Calculated properties

## rhombohedral ordered Mg$_{0.6}$Zn$_{0.4}$O (R-3m), -4.5% isotropic strain within the (0001) plane
DFT (PBE) results
unit-cell edge length a: 2.895 Å
c-axis lattice parameter: 37.97 Å
density: 5.129 g/cc
mean nearest-neighbour (NN) spacing: 2.088 Å
shortest O nearest-neighbour distance: 2.068 Å
longest O–X distance (X = first-shell neighbor): 2.129 Å

## monoclinic HfSi$_2$Ge$_3$ (Cm)
DFT (PBE) results
density: 5.966 g/cc
mean nearest-neighbour (NN) spacing: 2.454 Å
unit-cell edge length a: 6.559 Å
b-axis lattice constant: 10.67 Å
c-axis lattice parameter: 7.602 Å
β angle of the conventional unit cell: 108.8 deg

## TaNbSe5 (Cmcm)
PET-OMat-S (machine-learned potential) results
atomic volume: 40.6 Å³/atom

## tetragonal Mo$_5$As$_4$ (I4/m), +2.25% [100]/[001] shear strain
DFT (PBEsol) results
mean nearest-neighbour (NN) spacing: 2.510 Å
shortest Mo nearest-neighbour distance: 2.479 Å
longest Mo–X distance (X = first-shell neighbor): 2.795 Å

## orthorhombic MoW$_2$S$_9$ (Cmmm), external pressure of 2 GPa
DFT (r2SCAN) results
atomic volume: 26.9 Å³/atom

## InGaAsP (Cm), -2% biaxial strain in the (010) plane
PET-OMat-S (machine-learned potential) results
energy difference ΔE with respect to the unstrained lattice: 7.743 meV/atom
average in-plane normal stress (+ tensile, − compressive): -2.505 GPa

## normal spinel Al$_2$MgO$_4$
HSE06@PBE results
calculated E$_g$ (direct): 7.078 eV

## orthorhombic HgCdPBr (Pmm2), +0.5% strain applied along the [010] axis
DFT (PBEsol) results
energy difference ΔE with respect to the unstrained lattice: 0.181 meV/atom
uniaxial stress σ (positive in tension): 0.432 GPa

## trigonal ordered ZnS$_{0.5}$Se$_{0.5}$ (P3m1)
hybrid DFT (HSE06) results
calculated bandgap: 2.75 eV

## SnCSi2O8 (C2), -0.75% biaxial strain in the (001) plane
PBEsol0 results
calculated bandgap: 5.43 eV

## trigonal Sn$_2$GeTe$_3$ (P-3m1)
CHGNet 0.3.0 (machine-learned potential) results
atomic volume: 30.9 Å³/atom

## tetragonal SnMgN$_2$ (P-4m2)
revPBE results
remark: doubtful
m$_h$* (harmonic average over directions): 0.350 m_0

## alpha-Li$_3$N, -3% isotropic strain within the (10-10) plane
DFT (PBEsol) results
energy difference ΔE with respect to the unstrained lattice: 10.25 meV/atom
average in-plane normal stress (+ tensile, − compressive): -4.840 GPa

## cubic Mn (Im-3m)
DFT (PBEsol) results
density: 8.785 g/cc
mean nearest-neighbour (NN) spacing: 2.381 Å
unit-cell edge length a: 2.749 Å
shortest Mn nearest-neighbor distance: 2.381 Å
observed: Mn (α, A12, I-43m): density 7.43 g/cm³ (293 K)

## trigonal TaSi$_2$CGe$_2$ (P3m1)
DFT (PBE) results
N(E) within ~0.2 eV of E$_F$: 0.340 states/eV per atom

## monoclinic Al$_6$PAs$_5$ (Pm), -3% isotropic strain within the (001) plane
DFT (PBEsol) results
atomic volume: 21.5 Å³/atom